Simulation summary

When TiNbMnRu [No. 99] is calculated with r²SCAN+rVV10, the near-Fermi-level density of states (DOS, window half-width ≈ 0.4 eV) is 0.320 states/eV per atom.
When lanthanum replacing strontium (site 3 of 3) in Sr7Bi3O2 [No. 139] (1 in every 14 substituted) is calculated with PBEsol, the near-Fermi-level density of states (DOS, window half-width ≈ 0.4 eV) is 0.508 states/eV per atom.
When a neutral Ga vacancy in Ca2Pt2GaSn3 [Cm] (32-atom cell) is calculated with HSE06, the near-Fermi-level density of states (DOS, window half-width ≈ 0.4 eV) is 0.283 states/eV per atom.
We ran r²SCAN on antimony replacing germanium in Cu2GeS2Se [No. 44] (1 in every 5 substituted) and found that its near-Fermi-level density of states (DOS, window half-width ≈ 0.4 eV) is 0.237 states/eV per atom.
We ran HSE03 on Pd15WAl32 [No. 229] (remark: doubtful) and found that its near-Fermi-level density of states (DOS, window half-width ≈ 0.4 eV) is 0.327 states/eV per atom.
We ran AM05 on a neutral zinc-site vacancy (site 1 of 2) in SrAg6Zn6 [No. 12] (26-atom simulation cell) and found that its near-Fermi-level density of states (DOS, window half-width ≈ 0.4 eV) is 0.331 states/eV per atom.
We ran HSEsol on a neutral lanthanum-site vacancy (14-fold site) in La9In3C2 [No. 164] (28-atom simulation cell) and found that its near-Fermi-level density of states (DOS, window half-width ≈ 0.4 eV) is 0.601 states/eV per atom.
When W substituting for Pt (site 2 of 2) in FePt3 [P4/mmm] (1 in 24) is calculated with v2-sregTM, the near-Fermi-level density of states (DOS, window half-width ≈ 0.4 eV) is 0.786 states/eV per atom, the spin polarisation of the electronic states near the Fermi level is 2.44 %, the total magnetic moment per cell is 1.637 Bohr magnetons and the maximum local spin moment is 3.300 Bohr magnetons.
We ran r²SCAN on Sr substituting for Ba in BaMg2AgGa [I4mm] (1 in 5) and found that its near-Fermi-level density of states (DOS, window half-width ≈ 0.4 eV) is 0.602 states/eV per atom.
When P substituting for N (site 7 of 7) in V2W6CN7 [P3m1] (14.3% P) is calculated with PBEsol, the near-Fermi-level density of states (DOS, window half-width ≈ 0.4 eV) is 0.439 states/eV per atom.
We ran HISS on Co2ZrSi2 [No. 139] and found that its near-Fermi-level density of states (DOS, window half-width ≈ 0.4 eV) is 0.275 states/eV per atom.
When CaNi2O5 [No. 63] is calculated with r²SCAN+rVV10 (remark: not the ground state), the near-Fermi-level density of states (DOS, window half-width ≈ 0.4 eV) is 0.277 states/eV per atom, the spin polarisation of the electronic states near the Fermi level is -2.96 % and the maximum local spin moment is 1.105 Bohr magnetons.
When a neutral tin-site vacancy in HfRhSn [No. 190] (36-atom simulation cell) is calculated with AM05, the near-Fermi-level density of states (DOS, window half-width ≈ 0.4 eV) is 0.463 states/eV per atom.
When Pd substituting for Ni (next to 4 Al, 4 Ni, 2 Ru and 4 Ti) in Ti2Ru3Ni2Al3 [P4mm] (1 in 8) is calculated with PBEsol, the near-Fermi-level density of states (DOS, window half-width ≈ 0.4 eV) is 0.417 states/eV per atom.
When CuSn2 [Fm-3m] is calculated with PBEsol (remark: doubtful), the near-Fermi-level density of states (DOS, window half-width ≈ 0.4 eV) is 0.509 states/eV per atom.
We ran HSE06 on a neutral zinc-site vacancy in Sc4IrPt2Zn [No. 166] (32-atom simulation cell) and found that its near-Fermi-level density of states (DOS, window half-width ≈ 0.4 eV) is 0.350 states/eV per atom.